amorphous InGaZnO4 (cooled at 270 K/ps), Ga atom (bonded to 4 O at 1.84 to 1.93 Å), defect-free, quenched sample 3 by HSE06 on r2SCAN geometries (remark: such values missed their lab check; a learned potential made the glass) → quadrupole interaction constant C_Q of the ⁷¹Ga nucleus 24.5 MHz
methyl-terminated amorphous SiO2 with residual OH (2.8 Si-CH3 and 1.4 OH per nm²), a model of SiOCH, reaction O-H* + Ru(chd)(CO)3 → O-Ru(CO)3(chd·H)* (Ru(chd)(CO)3 = tricarbonyl(1,3-cyclohexadiene)ruthenium), 1.45 nm² surface unit cell by optB88-vdW//r2SCAN+rVV10 (remark: not checked against measurements; one patch of a glass that a learned potential made; the slab may have a lower form) → reaction energy from the separated reactants to the adsorbed products -0.67 eV